Computed values

[SCAN] Ag2TiCrS4 (space group P2/m) (remark: doubtful): calculated band gap = 0.00 eV